Crystal  Symmetry  Functional  Phonon contribution to the resistivity at T = 300 K along the best-conducting axis, including spin-orbit effects [μΩ cm]  Electrical resistivity anisotropy ratio (max/min) including spin-orbit coupling  Phonon-limited resistivity at 77 K from the Ziman formula, including spin-orbit coupling [μΩ cm]  Phonon-limited temperature coefficient of resistivity α (300 K, SOC included) [% per K]  Drude momentum relaxation time at T = 300 K including spin–orbit interaction [fs]  PBEsol+SOC intraband plasma frequency [eV]
NaMg2Pd2Pt  P4/mmm  PBEsol  3.12  1.49  0.67  0.354  37.3  6.11
Lu$_{2}$IrPd  Fm-3m  PBEsol  6.74  1  1.38  0.34  23.2  5.60
Sc$_{2}$PbTe  P-6m2  PBEsol  66.80  1.63  12.8  0.36  13.3  2.19
LiIrPtAl  F-43m  PBEsol  2.94  1  0.47  0.38  35.7  6.83